Computed values

antipolar Pbca phase of ZrO2 with 3.12% of the cations replaced by La, another 3.12% by Y and 1.56% of the O atoms removed for charge compensation, no applied stress, one SQS realization with cell contents Zr30LaYO63 | r2SCAN+rVV10 (remark: not checked against measurements) | relative energy with respect to the ferroelectric Pca2_1 phase -12.1 meV per formula unit